Calculated properties

With r2SCAN + one-dimensional multiphonon theory with HSE06 coupling, we obtain for the point defect Y$_\text{Al}$ in aluminum nitride (AlN) (M$_{tot}$ = 1 μ_B at q = +1, M$_{tot}$ = 0 μ_B at q = 0) (remark: one charge would lose its carrier to a band; such values missed their lab check badly, and real capture can be far faster) a direct multiphonon capture cross-section at 300 K (hole capture at charge 0) of 9.5e-21 cm².

With DD-r2SCAN + one-dimensional multiphonon theory with HSE06 coupling, we obtain for the (H$_\text{i}$ + V$_\text{Zn}$) complex in zinc oxide (ZnO) (M$_{tot}$ = 1 μ_B at q = 0, M$_{tot}$ = 0 μ_B at q = -1) (remark: the carrier changes its orbital on the way; such values missed their lab check badly, and real capture can be far faster) a direct multiphonon capture cross-section at 300 K (electron capture at charge 0) of 4.5e-20 cm².